Relaxed structures from a DFT study of interstitial Zn at the Al core of the 30° Shockley partial in AlAs (F-43m)

They can include metastable forms and reference structures, such as a clean host or a free molecule. Learned potentials proposed many of the starting structures, and made any amorphous part.

The defect in the perfect supercell (Al288As288Zn, charge +2), relaxed in r2SCAN:
577
Lattice="20.8685 -19.675 0 20.8685 19.675 0 0 0 16.0646" pbc="T T T"
Al 20.868 -19.649 0
As 20.869 -17.203 0
Al 23.192 -16.384 0
As 16.231 -13.933 0
As 23.189 -13.932 0
Al 18.549 -13.112 0
Al 25.509 -13.112 0
As 11.595 -10.658 0
As 18.55 -10.656 0
As 25.506 -10.656 0
Al 13.915 -9.837 0
Al 20.869 -9.836 0
Al 27.824 -9.836 0
As 13.914 -7.379 0
As 20.869 -7.378 0
As 27.823 -7.378 0
Al 9.289 -6.56 0
Al 16.234 -6.559 0
Al 23.187 -6.558 0
Al 30.139 -6.558 0
As 9.279 -4.1 0
As 16.232 -4.1 0
As 23.187 -4.1 0
As 30.139 -4.099 0
As 37.065 -4.106 0
Al 11.603 -3.278 0
Al 18.551 -3.282 0
Al 25.504 -3.28 0
Al 32.45 -3.275 0
Al 4.76 -3.234 0
As 4.636 -0.8 0
As 11.595 -0.82 0
As 18.55 -0.822 0
As 25.505 -0.82 0
As 32.456 -0.818 0
As 39.414 -0.784 0
Al 6.976 0.011 0
Al 13.917 -0.002 0
Al 20.868 -0.005 0
Al 27.821 -0.001 0
Al 34.766 0.01 0
As 6.957 2.464 0
As 13.912 2.458 0
As 20.868 2.457 0
As 27.823 2.459 0
As 34.778 2.464 0
Al 9.281 3.281 0
Al 16.232 3.272 0
Al 23.186 3.27 0
Al 30.141 3.279 0
Al 37.092 3.288 0
As 9.274 5.739 0
As 16.227 5.735 0
As 23.189 5.735 0
As 30.144 5.738 0
Al 18.546 6.537 0
Al 25.51 6.545 0
Al 11.593 6.555 0
Al 32.462 6.558 0
As 11.59 9.015 0
As 18.531 9.012 0
As 25.514 9.01 0
Al 20.866 9.71 0
Al 13.905 9.83 0
Al 27.837 9.828 0
As 13.901 12.292 0
As 20.868 12.266 0
As 27.834 12.291 0
Al 16.207 13.109 0
Al 23.278 13.052 0.001
As 23.217 15.587 0
Al 18.456 16.462 0.001
Al 19.707 -16.385 2.01
As 19.71 -13.932 2.008
As 26.667 -13.932 2.008
Al 15.07 -13.114 2.009
Al 22.029 -13.112 2.009
As 15.072 -10.657 2.008
As 22.029 -10.656 2.008
As 28.983 -10.656 2.008
Al 10.44 -9.839 2.008
Al 17.392 -9.836 2.008
Al 24.347 -9.836 2.008
As 10.438 -7.38 2.009
As 17.391 -7.378 2.008
As 24.346 -7.378 2.008
As 31.299 -7.379 2.008
Al 12.759 -6.559 2.008
Al 19.71 -6.559 2.008
Al 26.663 -6.558 2.008
Al 33.611 -6.559 2.01
As 5.804 -4.105 2.022
As 12.755 -4.1 2.008
As 19.709 -4.1 2.008
As 26.663 -4.099 2.008
As 33.611 -4.1 2.009
Al 8.136 -3.273 2.01
Al 15.076 -3.28 2.008
Al 22.028 -3.281 2.008
Al 28.979 -3.278 2.009
Al 35.913 -3.264 2.014
As 1.162 -0.784 2.01
As 8.118 -0.818 2.009
As 15.072 -0.821 2.008
As 22.027 -0.821 2.008
As 28.981 -0.82 2.008
As 35.931 -0.813 2.009
Al 3.496 0.021 2.022
Al 10.443 0.002 2.008
Al 17.392 -0.005 2.008
Al 24.345 -0.004 2.008
Al 31.295 0.003 2.009
Al 38.236 0.021 2.014
As 3.482 2.47 2.009
As 10.435 2.459 2.008
As 17.39 2.457 2.008
As 24.346 2.458 2.008
As 31.3 2.46 2.008
As 38.257 2.47 2.009
Al 5.805 3.288 2.01
Al 12.755 3.276 2.008
Al 19.708 3.269 2.008
Al 26.665 3.274 2.008
Al 33.616 3.283 2.009
As 12.75 5.736 2.008
As 19.707 5.734 2.009
As 26.667 5.736 2.009
As 33.621 5.74 2.008
Al 15.067 6.548 2.01
Al 22.028 6.537 2.009
Al 8.118 6.561 2.008
Al 28.986 6.554 2.008
As 15.063 9.011 2.009
As 22.036 9.013 2.022
As 28.988 9.015 2.01
Al 10.431 9.836 2.009
Al 17.377 9.814 2.021
Al 24.364 9.814 2.01
As 17.358 12.283 2.01
As 24.366 12.283 2.033
Al 26.693 13.107 2.01
As 19.694 15.587 2.032
Al 19.661 13.054 2.084
Al 22.072 16.463 2.085
Al 20.872 -19.653 4.034
As 20.869 -17.205 4.017
Al 23.191 -16.385 4.019
As 16.231 -13.933 4.017
As 23.189 -13.932 4.016
Al 18.549 -13.112 4.017
Al 25.509 -13.112 4.017
As 11.595 -10.658 4.017
As 18.551 -10.656 4.016
As 25.506 -10.656 4.016
Al 13.915 -9.838 4.016
Al 20.869 -9.836 4.016
Al 27.824 -9.836 4.016
As 13.914 -7.379 4.016
As 20.869 -7.378 4.016
As 27.823 -7.378 4.016
Al 9.286 -6.559 4.017
Al 16.234 -6.559 4.016
Al 23.187 -6.558 4.016
Al 30.138 -6.558 4.017
As 9.278 -4.1 4.018
As 16.232 -4.1 4.016
As 23.187 -4.099 4.016
As 30.139 -4.099 4.016
As 37.082 -4.106 4.013
Al 4.657 -3.263 4.03
Al 11.601 -3.278 4.016
Al 18.551 -3.282 4.016
Al 25.504 -3.28 4.016
Al 32.451 -3.275 4.019
As 4.644 -0.812 4.022
As 11.595 -0.82 4.016
As 18.55 -0.822 4.016
As 25.505 -0.82 4.016
As 32.457 -0.818 4.016
As 39.419 -0.801 4.013
Al 6.969 0.009 4.019
Al 13.916 -0.002 4.016
Al 20.868 -0.005 4.016
Al 27.821 -0.001 4.016
Al 34.769 0.008 4.02
As 6.959 2.463 4.017
As 13.912 2.457 4.016
As 20.868 2.457 4.016
As 27.823 2.459 4.017
As 34.778 2.463 4.016
Al 9.28 3.282 4.017
Al 16.231 3.272 4.017
Al 23.186 3.272 4.016
Al 30.14 3.279 4.017
Al 37.093 3.288 4.019
As 9.275 5.739 4.016
As 16.228 5.734 4.017
As 23.188 5.736 4.018
As 30.144 5.738 4.017
Al 18.546 6.543 4.019
Al 25.509 6.548 4.017
Al 11.593 6.556 4.017
Al 32.462 6.558 4.017
As 11.59 9.016 4.016
As 18.544 9.009 4.021
As 25.511 9.012 4.021
Al 13.905 9.831 4.019
Al 20.86 9.813 4.029
Al 27.832 9.832 4.017
As 13.903 12.293 4.017
As 20.881 12.283 4.041
As 27.832 12.294 4.021
Al 16.212 13.106 4.033
Al 23.197 13.109 4.031
As 23.205 15.569 4.041
Al 18.488 16.439 4.114
Al 19.708 -16.385 6.027
As 19.71 -13.932 6.024
As 26.666 -13.934 6.024
Al 15.07 -13.114 6.025
Al 22.029 -13.111 6.025
As 15.073 -10.657 6.025
As 22.029 -10.655 6.024
As 28.983 -10.657 6.024
Al 10.438 -9.839 6.024
Al 17.391 -9.836 6.024
Al 24.347 -9.835 6.024
As 10.437 -7.379 6.025
As 17.391 -7.378 6.024
As 24.346 -7.377 6.024
As 31.298 -7.379 6.024
Al 12.758 -6.559 6.024
Al 19.71 -6.559 6.024
Al 26.663 -6.558 6.024
Al 33.611 -6.56 6.027
As 5.804 -4.099 6.029
As 12.755 -4.1 6.024
As 19.709 -4.1 6.024
As 26.664 -4.099 6.024
As 33.616 -4.101 6.024
Al 8.127 -3.274 6.026
Al 15.075 -3.281 6.024
Al 22.027 -3.281 6.024
Al 28.979 -3.278 6.025
Al 35.924 -3.272 6.033
As 1.165 -0.811 6.028
As 8.12 -0.818 6.025
As 15.072 -0.821 6.024
As 22.027 -0.821 6.024
As 28.982 -0.819 6.024
As 35.937 -0.818 6.024
Al 3.486 0.014 6.03
Al 10.441 0.002 6.025
Al 17.391 -0.005 6.024
Al 24.345 -0.003 6.024
Al 31.296 0.003 6.025
Al 38.247 0.013 6.033
As 3.481 2.466 6.025
As 10.435 2.46 6.024
As 17.39 2.456 6.024
As 24.346 2.458 6.024
As 31.301 2.46 6.025
As 38.259 2.465 6.024
Al 5.803 3.286 6.025
Al 12.755 3.277 6.024
Al 19.708 3.27 6.025
Al 26.664 3.275 6.024
Al 33.617 3.282 6.025
As 12.752 5.736 6.024
As 19.708 5.733 6.025
As 26.666 5.736 6.026
As 33.621 5.739 6.024
Al 22.026 6.546 6.026
Al 8.117 6.56 6.024
Al 15.069 6.551 6.025
Al 28.985 6.555 6.024
As 15.067 9.013 6.025
As 22.03 9.011 6.028
As 28.986 9.016 6.026
Al 10.431 9.836 6.025
Al 17.381 9.825 6.029
Al 24.349 9.829 6.027
As 17.384 12.289 6.028
As 24.352 12.293 6.03
Al 19.694 13.106 6.039
Al 26.674 13.117 6.027
As 19.72 15.568 6.033
Al 22.033 16.413 6.039
Al 20.867 -19.66 8.032
As 20.87 -17.208 8.032
Al 23.19 -16.386 8.032
As 16.232 -13.935 8.032
As 23.189 -13.932 8.032
Al 18.549 -13.111 8.032
Al 25.508 -13.112 8.032
As 11.595 -10.658 8.032
As 18.551 -10.656 8.032
As 25.506 -10.655 8.032
Al 13.914 -9.837 8.032
Al 20.869 -9.835 8.032
Al 27.824 -9.836 8.032
As 13.914 -7.379 8.032
As 20.869 -7.378 8.032
As 27.823 -7.378 8.032
Al 9.282 -6.558 8.032
Al 16.234 -6.559 8.032
Al 23.187 -6.558 8.032
Al 30.138 -6.558 8.032
As 9.279 -4.099 8.032
As 16.231 -4.1 8.032
As 23.186 -4.099 8.032
As 30.141 -4.099 8.032
As 37.096 -4.102 8.032
Al 4.647 -3.271 8.032
Al 11.601 -3.278 8.032
Al 18.551 -3.282 8.032
Al 25.503 -3.28 8.032
Al 32.454 -3.276 8.032
As 4.643 -0.816 8.032
As 11.596 -0.82 8.032
As 18.549 -0.822 8.032
As 25.504 -0.82 8.032
As 32.459 -0.819 8.032
As 39.42 -0.816 8.033
Al 6.965 0.007 8.032
Al 13.916 -0.002 8.032
Al 20.868 -0.005 8.032
Al 27.821 -0.001 8.032
Al 34.772 0.006 8.032
As 6.959 2.462 8.032
As 13.912 2.457 8.032
As 20.867 2.456 8.032
As 27.823 2.459 8.032
As 34.779 2.461 8.032
Al 9.279 3.281 8.032
Al 16.231 3.273 8.032
Al 23.185 3.272 8.032
Al 30.14 3.279 8.032
Al 37.095 3.285 8.032
As 9.275 5.739 8.032
As 16.229 5.734 8.032
As 23.188 5.734 8.032
As 30.143 5.738 8.032
Al 18.546 6.547 8.032
Al 11.593 6.556 8.032
Al 25.506 6.551 8.032
Al 32.462 6.559 8.032
As 11.591 9.016 8.032
As 18.548 9.011 8.032
As 25.508 9.015 8.032
Al 13.906 9.832 8.032
Al 20.863 9.826 8.032
Al 27.828 9.834 8.032
As 13.906 12.293 8.032
As 20.872 12.291 8.032
As 27.828 12.296 8.032
Al 16.217 13.113 8.032
Al 23.188 13.116 8.032
As 23.194 15.575 8.032
Al 18.535 16.406 8.033
Al 19.708 -16.385 10.037
As 19.71 -13.932 10.04
As 26.666 -13.934 10.04
Al 15.07 -13.114 10.04
Al 22.029 -13.111 10.04
As 15.073 -10.657 10.04
As 22.029 -10.655 10.04
As 28.983 -10.657 10.04
Al 10.438 -9.839 10.04
Al 17.391 -9.836 10.04
Al 24.347 -9.835 10.04
As 10.437 -7.379 10.039
As 17.391 -7.378 10.04
As 24.346 -7.377 10.04
As 31.298 -7.38 10.04
Al 12.758 -6.559 10.04
Al 19.71 -6.559 10.04
Al 26.663 -6.558 10.04
Al 33.611 -6.56 10.037
As 5.804 -4.099 10.036
As 12.755 -4.1 10.04
As 19.709 -4.1 10.04
As 26.664 -4.099 10.04
As 33.616 -4.101 10.041
Al 8.127 -3.274 10.038
Al 15.075 -3.281 10.04
Al 22.027 -3.281 10.04
Al 28.979 -3.278 10.04
Al 35.924 -3.272 10.031
As 1.165 -0.812 10.036
As 8.12 -0.818 10.039
As 15.072 -0.822 10.04
As 22.027 -0.821 10.04
As 28.982 -0.819 10.04
As 35.937 -0.818 10.041
Al 3.486 0.014 10.035
Al 10.441 0.002 10.04
Al 17.391 -0.005 10.04
Al 24.345 -0.003 10.04
Al 31.296 0.003 10.04
Al 38.247 0.013 10.031
As 3.481 2.466 10.039
As 10.435 2.46 10.04
As 17.39 2.456 10.04
As 24.346 2.458 10.04
As 31.301 2.46 10.04
As 38.259 2.465 10.041
Al 5.803 3.286 10.039
Al 12.755 3.277 10.04
Al 19.708 3.27 10.04
Al 26.664 3.275 10.04
Al 33.617 3.283 10.039
As 12.752 5.736 10.04
As 19.708 5.733 10.039
As 26.666 5.736 10.039
As 33.621 5.739 10.04
Al 22.026 6.546 10.038
Al 8.117 6.56 10.04
Al 15.069 6.551 10.039
Al 28.985 6.555 10.04
As 15.067 9.013 10.039
As 22.03 9.011 10.036
As 28.986 9.016 10.039
Al 10.431 9.836 10.039
Al 17.381 9.825 10.035
Al 24.349 9.829 10.038
As 17.384 12.289 10.036
As 24.352 12.293 10.035
Al 19.695 13.105 10.026
Al 26.674 13.117 10.038
As 19.72 15.568 10.031
Al 22.034 16.413 10.025
Al 20.872 -19.653 12.03
As 20.869 -17.204 12.047
Al 23.191 -16.385 12.045
As 16.231 -13.933 12.048
As 23.189 -13.932 12.048
Al 18.549 -13.112 12.047
Al 25.509 -13.112 12.048
As 11.595 -10.658 12.048
As 18.551 -10.656 12.048
As 25.506 -10.656 12.048
Al 13.915 -9.838 12.048
Al 20.869 -9.836 12.048
Al 27.824 -9.836 12.048
As 13.914 -7.379 12.048
As 20.869 -7.378 12.048
As 27.823 -7.378 12.048
Al 9.286 -6.56 12.047
Al 16.234 -6.559 12.048
Al 23.187 -6.558 12.048
Al 30.138 -6.558 12.048
As 9.278 -4.1 12.046
As 16.232 -4.1 12.048
As 23.187 -4.099 12.048
As 30.139 -4.099 12.048
Al 4.657 -3.263 12.034
Al 11.601 -3.278 12.048
Al 18.551 -3.282 12.048
Al 25.504 -3.28 12.048
Al 32.451 -3.275 12.046
As 4.644 -0.812 12.043
As 11.595 -0.82 12.048
As 18.55 -0.822 12.048
As 25.505 -0.82 12.048
As 32.457 -0.818 12.048
Al 6.969 0.009 12.045
Al 13.916 -0.002 12.048
Al 20.868 -0.005 12.048
Al 27.821 -0.001 12.048
Al 34.769 0.008 12.045
As 6.959 2.463 12.047
As 13.912 2.457 12.048
As 20.868 2.457 12.048
As 27.824 2.459 12.048
As 34.778 2.463 12.048
Al 9.28 3.282 12.047
Al 16.231 3.272 12.048
Al 23.186 3.272 12.048
Al 30.14 3.279 12.048
Al 37.093 3.288 12.046
As 9.275 5.739 12.048
As 16.228 5.734 12.047
As 23.188 5.736 12.046
As 30.144 5.738 12.048
Al 18.546 6.543 12.045
Al 25.509 6.548 12.047
Al 11.593 6.556 12.047
Al 32.462 6.558 12.048
As 11.59 9.016 12.048
As 18.545 9.009 12.043
As 25.51 9.012 12.043
Al 13.905 9.831 12.045
Al 20.86 9.813 12.034
Al 27.832 9.832 12.047
As 13.902 12.293 12.047
As 20.881 12.282 12.023
As 27.832 12.294 12.043
Al 16.212 13.106 12.031
Al 23.197 13.11 12.034
As 23.205 15.569 12.023
Al 18.488 16.439 11.952
As 37.082 -4.106 12.052
As 39.419 -0.802 12.052
As 5.804 -4.106 14.042
Al 3.496 0.021 14.043
As 22.036 9.014 14.042
Al 17.377 9.814 14.043
As 24.366 12.283 14.032
Al 19.66 13.052 13.98
As 19.694 15.588 14.032
Al 22.073 16.464 13.98
Al 19.707 -16.384 14.054
As 19.71 -13.932 14.056
As 26.667 -13.932 14.056
Al 15.07 -13.114 14.056
Al 22.029 -13.112 14.056
As 15.073 -10.657 14.056
As 22.029 -10.656 14.056
As 28.983 -10.656 14.056
Al 10.44 -9.839 14.056
Al 17.392 -9.836 14.056
Al 24.347 -9.835 14.056
As 10.438 -7.38 14.055
As 17.391 -7.379 14.056
As 24.346 -7.378 14.056
As 31.299 -7.379 14.056
Al 12.759 -6.559 14.056
Al 19.71 -6.559 14.056
Al 26.663 -6.558 14.056
Al 33.611 -6.559 14.054
As 12.755 -4.1 14.056
As 19.709 -4.1 14.056
As 26.663 -4.099 14.056
As 33.611 -4.1 14.056
Al 8.136 -3.273 14.055
Al 15.076 -3.281 14.056
Al 22.028 -3.281 14.056
Al 28.979 -3.278 14.056
Al 35.913 -3.264 14.051
As 1.163 -0.783 14.054
As 8.118 -0.818 14.055
As 15.072 -0.821 14.056
As 22.027 -0.821 14.056
As 28.981 -0.82 14.056
As 35.931 -0.813 14.056
Al 10.443 0.002 14.056
Al 17.392 -0.005 14.056
Al 24.345 -0.004 14.056
Al 31.296 0.003 14.056
Al 38.236 0.021 14.051
As 3.482 2.47 14.056
As 10.435 2.459 14.056
As 17.39 2.457 14.056
As 24.346 2.458 14.056
As 31.301 2.46 14.056
As 38.257 2.47 14.055
Al 5.805 3.288 14.054
Al 12.755 3.276 14.056
Al 19.708 3.27 14.056
Al 26.665 3.274 14.056
Al 33.616 3.283 14.056
As 12.75 5.735 14.056
As 19.707 5.735 14.055
As 26.667 5.736 14.055
As 33.621 5.74 14.056
Al 15.067 6.548 14.055
Al 22.028 6.537 14.055
Al 8.118 6.561 14.056
Al 28.986 6.554 14.056
As 15.063 9.011 14.056
As 28.988 9.015 14.055
Al 10.432 9.836 14.056
Al 24.364 9.815 14.054
As 17.357 12.282 14.054
Al 26.693 13.107 14.055
Zn 20.873 14.755 16.06
